First-principles data

compound  space group  method  atomic volume [A^3/atom]
Mg3In2S6  C2/m  r²SCAN  20.2